Calculated properties

r2SCAN+SOC gives VPt4Si5 (P3m1) (+2.4% biaxial strain in the (0001) plane) a cell volume per atom of 16.6 Å3/atom.

r²SCAN gives Cd5Ru6P (Immm, No. 71) a first-shell Cd bond distance (max.) of 3.356 Å.

MS1 gives Au6Sr2Ge (Fm-3m, No. 225) a cell volume per atom of 22.0 Å3/atom.

HSE06 predicts that In2Ga2AlSb5 (C2221) (+0.5% biaxial strain in the (001) plane) has a calculated E_g (direct) of 0.670 eV.

r²SCAN predicts that Ga2GeS5 (Cmcm, No. 63) has a CBM effective mass of 0.67 m_0.

HSE06 gives Y4N2STe2 (C2/m, No. 12) (-1.6% axial strain in the [001] direction) a calculated band gap of 1.54 eV.

r2SCAN-L predicts that Co2ZrEr (Fm-3m, No. 225) has an average DOS within approximately ±0.2 eV of the Fermi level of 0.456 states/eV per atom, a mean Fermi speed of 4.576 10⁵ m/s, a spin polarisation near the Fermi level of 34.09 % and a largest single-site spin moment (m_max) of 2.671 Bohr magnetons.

HSE06 gives In8As7Sb (P-4m2, No. 115) ((001) in-plane biaxial strain of +1.2%) a calculated E_g (direct) of 0.155 eV.

PBEsol+DMFT gives PtCoAl (P-62m) a long-time d-shell moment in the paramagnet (maximum over sites) of 0.761 Bohr magnetons, a max. d-shell μ_inst of 1.477 Bohr magnetons and a quasiparticle mass renormalization of 2.703.

HSE06 gives NbTaSc2O8 (Pnc2, No. 30) ((001) in-plane biaxial strain of +1.2%) a calculated E_g (direct) of 4.519 eV.

MACE-MPA-0 (machine-learned potential) gives AgCo (P4/nmm, No. 129) a bulk modulus B_0 of 109 GPa.

HSE06+D3 predicts that C10H14O4Pt (P-1) (-2.4% biaxial strain in the (001) plane) has a calculated band gap of 3.53 eV.